Computed values

formula	space group	case	theory	remark	result
Si-C bond breaking in the Si(CH<sub>2</sub>SiH<sub>3</sub>)<sub>2</sub>(OH)-CH<sub>2</sub>SiH<sub>3</sub> model cluster for SiC or SiCO (etch species: HF<sub>2</sub>⁻, solvent: water)	-	explicit solvation by 3 further H2O, 1 mol dm⁻³ etchant, by an associative mechanism	LC-ωPBE-D3(BJ)/SMD//B3LYP-D4	this method missed its lab check	Gibbs energy barrier at 25 °C (largest rise from the reactants or any minimum reached first) 172.2 kJ/mol; log10 of the Eyring rate per bond in s⁻¹ (25 °C, 1 mol/L of etchant) -17.4
wurtzite ZnO alloyed with Na and Al at 8.33% and 8.33% of the cation sites, respectively	-	unstressed, disorder represented by a single Zn<sub>40</sub>Na<sub>4</sub>Al<sub>4</sub>O<sub>48</sub> quasirandom cell	HSE06	not checked against measurements	lattice constant a 3.261 Å; lattice constant c 5.227 Å
amorphous InZnO_x (In/Zn = 1/2)	-	O atom (bonded to 1 In and 3 Zn at 1.94 to 2.14 Å) (the lower in coupling of 2 such), defect-free, melt-quenched sample 2	LAK on r2SCAN geometries	such values missed their lab check; a learned potential made the glass	quadrupole coupling C_Q of ¹⁷O 2.75 MHz
the gas-phase dissociation MoO2Cl2(OH2)⁺ → MoO2Cl2 + H2O⁺	-	-	ωB97M-V//ωB97X-D3(BJ)	not checked against measurements	dissociation energy at 0 K 2.41 eV
amorphous SiO<sub>2</sub> with 4.1 OH per 100 Å² of surface	-	reaction [C2H3O2]* + WF6 → F* + [C2H3O2]WF5 at a full inhibitor layer of acetic acid (bound by AcOH + OH* → C2H3O2* + H2O; 3.4 per nm²), less one molecule per cell,, slab cell with a surface area of 1.45 nm²	r2SCAN+rVV10	not checked against measurements; an unconfirmed saddle; one patch of a glass that a learned potential made; the slab has a lower form	transition-state energy (relative to the separated reactants) 0.17 eV; activation barrier (from the adsorbed state) 0.57 eV
adsorbate-free W (110) facet	-	C atom (in C8H10O2Ru; bonded to 3 C and Ru; one of 2 alike) of reacted tricarbonyl(2,3-dimethylbutadiene)ruthenium (split into C8H10O2Ru (on W) and CO (on W)), at a coverage of 0.88/nm²	RPBE ΔSCF on r2SCAN+rVV10 geometries	not checked against measurements; other products may be lower; a charge-transfer final state, so the main line may lie higher	core-level C 1s binding-energy shift (relative to C bonded to 3 C and Ru in gaseous Ru(dmbd)(CO)3, after adding the adsorbate-free surface's work function) -1.44 eV
Br<sub>2</sub> adsorbed on the bare (0001) facet of Co	-	coverage 1.19 per nm², reacted: split into 2 × Br (on Co), 1 Br-Br bond opened	rev-vdW-DF2	the same calculation in r2SCAN+rVV10 missed its lab check	reactive adsorption energy from the gas (negative if exothermic) -4.43 eV
aqueous-phase scission of the germanium–oxygen bond in Ge(OH)<sub>3</sub>-OGe(OH)<sub>3</sub> (a molecular model for GeO<sub>2</sub>) by the F⁻ ion	-	explicit solvation by 3 further H2O, 1 mol dm⁻³ etchant, by an associative mechanism	ωB97M-V/SMD//B3LYP-D4	this method missed its lab check; the change with temperature is unreliable	Gibbs energy barrier at 80 °C (largest rise from the reactants or any minimum reached first) 64.5 kJ/mol; log10 of the Eyring rate per bond in s⁻¹ (80 °C, 1 mol/L of etchant) 3.3
CH<sub>3</sub>CH* + O* → CH<sub>2</sub>CH* + OH* on Ru(0001)	-	-	harmonic transition-state theory on optB88-vdW//rev-vdW-DF2	the same calculation in rev-vdW-DF2 missed its lab check on barriers	log10 of the forward rate constant in s⁻¹ (200 °C, per site at unit coverages) -1.7; log10 of the forward rate constant in s⁻¹ (300 °C, per site at unit coverages) 0.8; log10 of the forward rate constant in s⁻¹ (400 °C, per site at unit coverages) 2.5; log10 of the backward rate constant in s⁻¹ (300 °C, per site at unit coverages) 4.8
GeOsTi	Ima2, #46	crystal structure from r2SCAN, cell edges c, a, b in order of increasing length	LAK + Boltzmann transport with a constant relaxation time	the same calculation in r2SCAN missed its lab check on Hall coefficients for a constant mean free path; the mean Hall coefficient's sign depends on the scattering that is assumed; so anisotropic that a polycrystal's value can lie far from the mean	ordinary weak-field Hall coefficient at 295 K (negative if electron-like) (field along a) -10.4 ×10⁻¹⁰ m³/C; ordinary weak-field Hall coefficient at 295 K (negative if electron-like) (field along b) 5.53 ×10⁻¹⁰ m³/C; ordinary weak-field Hall coefficient at 295 K (negative if electron-like) (field along c) -0.769 ×10⁻¹⁰ m³/C; ordinary weak-field Hall coefficient at 295 K (negative if electron-like) (averaged over directions) -1.87 ×10⁻¹⁰ m³/C
hydroxylated alpha-Al<sub>2</sub>O<sub>3</sub> (0001) surface with 15.3 bridging OH groups per square nanometre	-	reaction O-H* + SiMe3Cl → O-SiMe3* + HCl (first ligand exchange), lateral cell area of 1.37 nm²	ωB97M-V//r2SCAN+rVV10	r2SCAN+rVV10 missed its lab check on barriers; a lower path may exist	activation barrier (from the adsorbed state) 1.77 eV; transition-state energy (relative to the separated reactants) 1.22 eV; overall barrier (largest rise from any state to a later one, desorption included) 1.77 eV
HfZrO4	Pc	vacancy of Zr, an ordered alloy, in its lowest form at each charge	DD-r2SCAN	not checked against measurements	relaxation volume (charge -4, Fermi level at the valence band top) 10.1 Å³; relaxation volume (charge -4, Fermi level at the conduction band bottom) 1.4 Å³; slope of the formation energy with tensile biaxial strain in the (001) plane (charge -4, Fermi level at the valence band top) -124 meV/%; slope of the formation energy with tensile strain under uniaxial stress along [100] (charge -4, Fermi level at the valence band top) 45 meV/%